Calculated properties

Formula; System; Method; Remark; Result
rutile TiO₂ with 1 Ti replaced by In and 1 by Ta in a supercell of 16 formula units; lowest-energy configuration found, relaxed to zero stress, space group Cm, parent rutile axes with a ≤ b; PBEsol on r²SCAN+rVV10 geometries; "not checked against measurements; the rutile cell can't hold a distortion that may lower it"; "mean Born effective charge of Ti along a 6.12 e; mean Born effective charge of Ti along b 6.12 e; mean Born effective charge of Ti along c 7.46 e; mean Born effective charge of In along a 3.91 e; mean Born effective charge of In along b 3.91 e; mean Born effective charge of In along c 4.04 e"
perovskite CaTiO3 with 3 Nd for Ca and 3 Al for Ti in 8 formula units; one quasi-random cell, stress-free, space group P1, pseudocubic axes a ≤ b ≤ c; PBEsol on r²SCAN+rVV10 geometries; not checked against measurements; "mean Born effective charge of Ti along a 6.34 e; mean Born effective charge of Ti along b 6.42 e; mean Born effective charge of Ti along c 5.71 e; mean Born effective charge of Al along a 3.26 e; mean Born effective charge of Al along b 3.24 e; mean Born effective charge of Al along c 3.80 e"
Ruddlesden-Popper Sr5Ti4O13 with 4 Pb for Sr in 2 formula units; lowest arrangement found, stress-free, space group P-1, the ideal Ruddlesden-Popper cell's axes a ≤ b; PBEsol on r²SCAN+rVV10 geometries; not checked against measurements; "mean Born effective charge of Ti along a 6.84 e; mean Born effective charge of Ti along b 6.12 e; mean Born effective charge of Ti along c 6.89 e; mean Born effective charge of O along a -3.28 e; mean Born effective charge of O along b -2.94 e; mean Born effective charge of O along c -3.25 e"